Simulation summary

| Formula | Case | Theory | Remark | Result |
|---|---|---|---|---|
| surface reaction CCHCHCCCH$_{2}$CH$_{2}$CO_ads → CCH$_{2}$CH$_{2}$CO_ads + CCHCHC_ads over Ru(0001) | - | optB88-vdW//rev-vdW-DF2 | the same calculation in rev-vdW-DF2 missed its lab check | activation energy from the adsorbed reactant 0.55 eV |
| reaction Ir(cod)(Cp)* → Ir(cyclo[CCHCHCHCH])(cod)* + H* on Ir(111) | cod: 1,5-cyclooctadiene | RPBE//rev-vdW-DF2 | the barrier may be too low, as DFT didn't follow the whole path; the reactant is unbound in this method, so this means little | activation energy from the adsorbed reactant 0.04 eV |
| *CH$_{3}$NH$_{2}$ → *CH$_{3}$NH + *H on t-WSi$_{2}$(112) (tetragonal phase, Si-terminated) | - | r2SCAN+rVV10//rev-vdW-DF2 | the same calculation in rev-vdW-DF2 missed its lab check | activation energy from the adsorbed reactant 0.98 eV; apparent activation barrier, referenced to the gas-phase reactant -0.48 eV |
| surface reaction SiCl$_{2}$(CH$_{3}$)$_{2}$_ads → SiCl$_{2}$CH$_{3}$_ads + CH$_{3}$_ads over W(110) | - | RPBE//rev-vdW-DF2 | a lower path, on which other bonds change too, may exist; the reactant is unbound in this method, so this means little | activation energy from the adsorbed reactant 1.22 eV |
| PH$_{3}$(ads) → PH$_{2}$(ads) + H(ads) on Al-terminated RuAl(100) | - | optB88-vdW//rev-vdW-DF2 | the same calculation in rev-vdW-DF2 missed its lab check; further bonds break past the saddle | activation energy from the adsorbed reactant 0.59 eV; apparent activation barrier, referenced to the gas-phase reactant -0.03 eV |
| elementary step cyclo[C(CCH$_{2}$)CHCHCHCH]* → cyclo[C(CCH)CHCHCHCH]* + H* on the Al/Ir-terminated IrAl(110) surface | - | r2SCAN+rVV10//rev-vdW-DF2 | the same calculation in rev-vdW-DF2 missed its lab check | activation energy from the adsorbed reactant 0.69 eV; apparent activation barrier, referenced to the gas-phase reactant -2.85 eV |
| reaction Ti(CH3NCH2)* → Ti* + CH3NCH2* on Si-terminated C54-TiSi2(111) | - | r2SCAN+rVV10//rev-vdW-DF2 | the same calculation in rev-vdW-DF2 missed its lab check; the saddle has no imaginary mode on a rigid slab; an earlier saddle may be higher | activation energy from the adsorbed reactant 0.95 eV |
| surface reaction CH$_{2}$CHCH* → CHCHCH* + H* on the Si-terminated MnP-type RhSi(011) surface (axes b < a < c) | - | optB88-vdW//rev-vdW-DF2 | the same calculation in rev-vdW-DF2 missed its lab check | activation energy from the adsorbed reactant 0.78 eV |
| the reaction IrCl(CO)* → IrCl* + CO* on Si-terminated IrSi(011) (axes b < a < c) | - | optB88-vdW//rev-vdW-DF2 | the same calculation in rev-vdW-DF2 missed its lab check | activation energy from the adsorbed reactant 1.07 eV |
| cyclo[CH(CH$_{2}$CH$_{3}$)CH$_{2}$CH$_{2}$CH$_{2}$CH$_{2}$]* → cyclo[C(CH$_{2}$CH$_{3}$)CH$_{2}$CH$_{2}$CH$_{2}$CH$_{2}$]* + H* on CsCl-type RuSi(110) with mixed Ru/Si termination | - | RPBE//rev-vdW-DF2 | the reactant is unbound in this method, so this means little | activation energy from the adsorbed reactant 1.78 eV |
| the reaction ring-C6* → chain-C6* on Al-terminated θ-CuAl2(001) | chain-C6: a chain of bare carbon atoms, ring-C6: a ring of bare carbon atoms | optB88-vdW//rev-vdW-DF2 | the same calculation in rev-vdW-DF2 missed its lab check; the surface itself rearranges | activation energy from the adsorbed reactant 1.21 eV |
| the reaction cyclo[CH2CH2CH2CHCH]* → cyclo[CH2CH2CHCHCH]* + H* on Si-terminated Mo3Si(110) | - | optB88-vdW//rev-vdW-DF2 | the same calculation in rev-vdW-DF2 missed its lab check | activation energy from the adsorbed reactant 0.84 eV; apparent activation barrier, referenced to the gas-phase reactant -0.01 eV |
| the reaction MoO(OH)F2* → MoO2F2* + H* on Mo(110) | - | r2SCAN+rVV10//rev-vdW-DF2 | the same calculation in rev-vdW-DF2 missed its lab check | activation energy from the adsorbed reactant 0.78 eV |
| Mo(HCl)(NH$_{2}$)Cl$_{2}$_ads → Mo(NH$_{2}$)Cl$_{2}$_ads + HCl_ads on Mo$_{2}$N(001) (β phase, Mo/N surface termination) | - | optB88-vdW//rev-vdW-DF2 | the same calculation in rev-vdW-DF2 missed its lab check; the barrier may be far too high, as the path may not begin at the reactant's lowest pose; further bonds break past the saddle | activation energy from the adsorbed reactant 0.59 eV |
| the reaction Ni(Me-amd)* → Ni(CH3NC(CH3)NCH2)* + H* on Ni/Si-terminated NiSi(111) | Me-amd: N,N'-dimethylacetamidinate | RPBE//rev-vdW-DF2 | the barrier may be too low, as DFT didn't follow the whole path | activation energy from the adsorbed reactant 1.48 eV |
| SiH$_{4}$* → SiH$_{3}$* + H* on Rh(111) precovered with 9.9 Si/nm² | lateral cell area: 1.01 nm² | r2SCAN+rVV10//rev-vdW-DF2 | the same calculation in rev-vdW-DF2 missed its lab check on clean surfaces' barriers; the slab's lower magnetic state isn't used | activation energy from the adsorbed reactant 0.23 eV; E$_{a}$ of the reverse step, with the products adsorbed apart as the reference 1.58 eV; apparent activation barrier, referenced to the gas-phase reactant -0.02 eV |
| Ta(CH$_{3}$)$_{3}$* decomposition to Ta(CH$_{3}$)$_{2}$* and CH$_{3}$* over the N-terminated (10-11) facet of epsilon-TaN | - | r2SCAN+rVV10//rev-vdW-DF2 | the same calculation in rev-vdW-DF2 missed its lab check | activation energy from the adsorbed reactant 0.16 eV |
| SiF$_{3}$N(CH$_{3}$)$_{2}$* dissociation to SiF$_{2}$N(CH$_{3}$)$_{2}$* + F* on Si-terminated PtSi(011) (cell axes ordered b < a < c) | - | optB88-vdW//rev-vdW-DF2 | the same calculation in rev-vdW-DF2 missed its lab check | activation energy from the adsorbed reactant 0.49 eV; apparent activation barrier, referenced to the gas-phase reactant -0.40 eV |
| breakdown of CH$_{3}$CH(CH$_{3}$)NCCHNC(CH$_{3}$)CH$_{3}$ already adsorbed on Co/Si-terminated CoSi(100) into CH$_{3}$CH(CH$_{3}$)NCCHN* and CH$_{3}$CCH$_{3}$* | - | RPBE//rev-vdW-DF2 | - | activation energy from the adsorbed reactant 0.84 eV; apparent activation barrier, referenced to the gas-phase reactant -0.34 eV |
| reaction NH* → H* + N* on Mo/Si-terminated tetragonal MoSi2(110) | - | optB88-vdW//rev-vdW-DF2 | the same calculation in rev-vdW-DF2 missed its lab check | activation energy from the adsorbed reactant 1.37 eV |
| SiClI(ads) → SiI(ads) + Cl(ads) on Si-terminated NbSi$_{2}$(10-12) | - | optB88-vdW//rev-vdW-DF2 | the same calculation in rev-vdW-DF2 missed its lab check | activation energy from the adsorbed reactant 0.36 eV |
| dissociation of adsorbed CCHCHCHCO into adsorbed CCHCHCHC and O on Ni(111) | - | r2SCAN+rVV10//rev-vdW-DF2 | the same calculation in rev-vdW-DF2 missed its lab check | activation energy from the adsorbed reactant 0.80 eV |
| the reaction cyclo[C(CHCH3)CHCHCHCH]* → CH3CHC(CH)CHCHCH* on Si-terminated CoSi2(111) | - | RPBE//rev-vdW-DF2 | - | activation energy from the adsorbed reactant 1.07 eV; apparent activation barrier, referenced to the gas-phase reactant 0.84 eV |
| the reaction Ni(iPr-dad)2* → Ni(CH3CH(CH3)NCHCHNC(CH3)CH3)(iPr-dad)* + H* on Al/Ni-terminated NiAl(110) precovered with 12.2 Al per nm² | 1.64 nm² cell, iPr-dad: 1,4-diisopropyl-1,4-diazabutadiene | optB88-vdW//rev-vdW-DF2 | the same calculation in rev-vdW-DF2 missed its lab check on clean surfaces' barriers | activation energy from the adsorbed reactant 0.64 eV; apparent activation barrier, referenced to the gas-phase reactant -0.74 eV |